Formula	Symmetry	System	experimental value	Theory	Remark	Result
ordered AlTe₀.₅Se₀.₅	-	two-dimensional (2D) nanosheet	-	PBE	doubtful	CBM depth below vacuum 3.62 eV
tin iodide (SnI₄)	#215	-	-	r2SCAN+D3(BJ)	-	VRH Poisson's ratio 0.224
B2 LiPd	-	-	-	PBEsol	-	longitudinal wave velocity of the polycrystalline aggregate 4.222 km s⁻¹; transverse acoustic velocity v_T in polycrystalline form 2.145 km s⁻¹; θ_D from elastic constants 306.8 K
HgZn2SeTe2	P3m1	-1.2% biaxial strain in the (0001) plane	-	PET-OMat-S (machine-learned potential)	-	elastic strain energy 1.917 meV per atom; average in-plane normal stress (+ tensile, − compressive) -0.895 GPa
ordered WSe₁.₇₅Te₀.₂₅	#8	+2.4% biaxial strain in the (100) plane, other dimensions held	-	HSE06@PBE	-	calculated min. direct gap 1.551 eV
hcp Re	-	-	-	TPSS	-	DOS within ~0.2 eV of E_F 0.841 states/eV per atom; average Fermi velocity 5.468 10⁵ m/s
AgCuAl	I4mm	-	-	WC	-	DOS within ~0.2 eV of E_F 0.232 states/eV per atom; average Fermi velocity 10.94 10⁵ m/s
Ru-Co-Ni-Al compound RuCoNiAl₃	#99	-	-	PBE	-	density 6.643 g cm⁻³; mean nearest-neighbour (NN) spacing 2.518 angstrom; a 2.955 angstrom; c lattice constant 8.580 angstrom; mean bond length between the Co site and its 14 nearest neighbours 2.685 angstrom
LaNi4Cu	P-6m2	-	LaNi4Cu (P6/mmm): formation enthalpy = -143.1 kJ/mol, or -0.2472 eV/atom (298 K)	PBEsol	-	E_form -0.26 eV per atom
InFe3O6	R3	-	-	PBEsol	doubtful	calculated band gap E_g 0.39 eV
ordered Ga₀.₅Al₀.₅P₀.₅Sb₀.₅	#25	-1% biaxial strain in the (010) plane	-	PET-OMat-S+D3(BJ) (machine-learned potential)	without LO-TO splitting	highest-frequency Γ mode without LO–TO splitting 409 cm⁻¹
Er-Sm-Ni-Bi compound Er₄SmNi₂Bi	#140	-	-	PBE	-	a 7.675 angstrom; c lattice constant 13.43 angstrom
titanium tungsten silicide (Ti₃WSi₈)	#38	-	-	r2SCAN+D3(BJ)-ATM	-	DOS within ~0.4 eV of E_F 0.377 states/eV per atom
ordered AlP₀.₂₅Sb₀.₂₅As₀.₅	#82	+0.8% biaxial strain in the (110) plane	-	r2SCAN	-	average volume per atom 24.0 Å3/atom
PbB₂CGe	#46	-	-	PBEsol	-	DOS within ~0.2 eV of E_F 0.191 states/eV per atom
Mn-Co-Pd-Ni compound MnCoPdNi	#25	+2% biaxial strain in the (010) plane, other dimensions held	-	PBE	-	net magnetization 1.64 μB/atom